Calculated properties

pristine tantalum (110) substrate, surface Ta atom (bonded to 2 H and 10 Ta; level with the adsorbate-free surface's top heavy atom; one of 2 alike) beside reacted GeH4 (split into GeH (on Ta) and 3 × H (on Ta)), coverage 0.81 per nm²
functional: r²SCAN+rVV10
remark: other products may be lower
length of the shortest tantalum–hydrogen bond: 2.00 Å
max. Ta-H bond distance: 2.02 Å
Ta-Ta bond length (min): 2.80 Å
length of the longest tantalum–tantalum bond: 3.30 Å